Calculated properties

With HSE06 on r2SCAN+rVV10 geometries, we obtain for antipolar o-Hf₀.₂₅Zr₀.₇₅O₂ (Pbca) with 3.12% Ba cation substitution compensated by 1.56% vacancies on the O sublattice (cell and ions relaxed to zero stress, single Zr₂₄Hf₇BaO₆₃ SQS cell) (remark: not checked against measurements) a theoretical energy gap (counting any defect levels) of 5.42 eV.

Calculations on an O atom (bonded to 2 In, 1 Ga and 1 Zn; to 1 In, 1 Ga and 1 Zn without the defect; 3.96 Å from the defect) at interstitial H (charge +1; as a hydroxyl; nearest metals Ga at 2.3 Å, Ga at 2.6 Å, In at 2.7 Å, Zn at 3.2 Å and In at 3.2 Å) in amorphous In-Ga-Zn-O (In:Ga:Zn = 4:1:1) with LAK on r2SCAN geometries (remark: such values missed their lab check; a learned potential made the glass) yield a C_Q(¹⁷O) of 3.55 MHz.

Calculations on polar orthorhombic (Pca21) HfO₂ with Nd on 6.25% of the cation sites and compensating vacancies on 1.56% of the O sites (film constrained in plane to the (111) net of the polar phase, biaxially strained by 0%, own lowest-energy orientation, alloy modeled by one Hf₃₀Nd₂O₆₃ SQS) with PBEsol (remark: not checked against measurements) yield a relative energy with respect to the ferroelectric Pca2_1 film of 0.0 meV per formula unit.

Calculations on solid Fe(C9H10BN6)2 (C9H10BN6 has SMILES c1cnn([BH-](n2cccn2)n2cccn2)c1) (molecular crystal, space group P42/ncm, 4 formula units per primitive cell) with r2SCAN-D4//rev-vdW-DF2 (remark: the same calculation in rev-vdW-DF2 missed its lab check on differences between like compounds; melting and decomposition are ignored; this method overstates metal-organics' vapor pressures, on average over tenfold) yield a log₁₀(P_sat/Pa) at 25 °C of -7.1, a log₁₀(P_sat/Pa) at 175 °C of 0.7, a log₁₀(P_sat/Pa) at 225 °C of 2.2, a log₁₀(P_sat/Pa) at 275 °C of 3.5 and a T_subl at p_sat = 1 Torr of 494 K.

Calculations on one V atom on free-standing monolayer 1H-MoSe2 with one Mo vacancy with r2SCAN+rVV10 (remark: not checked against measurements; a trap on the path costs more to leave; leaving the opening costs more) yield an activation energy for penetration of the sheet from the site where it lands of 0.04 eV.

With all-electron r2SCAN ΔSCF on r2SCAN+rVV10 geometries, we obtain for a C atom (bonded to 3 H and N; one of 2 alike) of gaseous dimethylamine (HNMe2) (isolated molecule) a ΔBE(C 1s) vs. gas-phase CH₄ (reference C bonded to 4 H) of 0.55 eV.

Calculations on the gas-phase ligand exchange Ni(CH2CHCH2)Cp + SiH2I2 → NiCpI + SiH2ICH2CHCH2 with ωB97X-D3(BJ) yield a bond length r(Ni–C) (reactant 1, reacting bond) of 1.94 Å, a MBO(Ni–C) for the reacting bond in the first reactant of 1.96, a Ni Hirshfeld charge (first reactant) of 0.10 e, a length of the reacting Si–I bond in the second reactant of 2.41 Å, a Mayer's bond order for the reacting silicon-iodine bond in the second-listed reactant of 1.18 and a q_Hirshfeld(Si) in reactant 2 of 0.24 e.

Calculations on the etch step (*Ge)2(*GeF)GeF + H2O(g) → (*Ge)2(*GeF)Ge(OH) + HF(g) (H2O replacing F) on Ge(100)-(2×1):F with one F per dimer atom (in-plane cell area of 1.28 nm²) with HSE06-D3(BJ)//r2SCAN+rVV10 with a ωB97M-V cluster correction (remark: r2SCAN+rVV10 missed its lab check on barriers) yield an activation barrier relative to the adsorbed reactants of 0.78 eV, a transition-state energy minus the sum of the isolated reactant energies of 0.11 eV, a backward barrier from the surface-bound products of 0.51 eV and a ΔE_overall (maximum of later-state minus earlier-state energy, incl. desorption) of 0.82 eV.

With HSE06 on r2SCAN geometries, we obtain for an In atom (bonded to 5 O at 2.09 to 2.27 Å) in amorphous In-Ga-Zn oxide (In:Ga:Zn = 5:1:6) (defect-free, quenched sample 7) (remark: such values missed their lab check, which had only other elements; a learned potential made the glass) a C_Q (e²qQ/h) of ¹¹⁵In of -181 MHz.

With optB88-vdW//rev-vdW-DF2, we obtain for Pt(CH₃)₂(CO)₂/PtSi(011) (b < a < c setting, Si-terminated) with 5.7 I/nm² preadsorbed (A = 1.58 nm²) (remark: the same calculation in rev-vdW-DF2 missed its lab check on clean surfaces; the surface itself rearranges) a binding energy to the surface (negative if bound) of -0.59 eV.

With RPBE//rev-vdW-DF2, we obtain for CH₃CH(CH₂)CH₃* → CH₃C(CH₂)CH₃* + H* on Al/Cu-terminated θ-CuAl₂(101) (remark: not checked against measurements) a reaction energy relative to isolated adsorbed species, without coadsorbate interactions of 0.58 eV.

With rev-vdW-DF2, we obtain for a single Cl adatom on a free-standing WSe₂ (2H) monolayer at 2% biaxial compression (remark: its spin or shape changed in this method; not checked against measurements) a formation energy for charge state q = 0, with Cl₂ gas as the source of 0.22 eV.